Simulation summary

Cr₈GaTa₃ (P3m1), Fe_Cr center (site 2 of 4), 1 in every 24 substituted by WC → average DOS within approximately ±0.4 eV of the Fermi level 0.837 states/eV per atom